DFT results

formula	symmetry	theory	cell volume per atom [Å3/atom]
Cu2 In1	R3m	DFT (PBEsol)	15.3
Ba2 O6 Sr1 W1	Fm-3m	BEEF-vdW	16.5